When Mg5InAl2 (I4/mcm, #140) is calculated with r²SCAN, the formation energy is 0.02 eV/atom.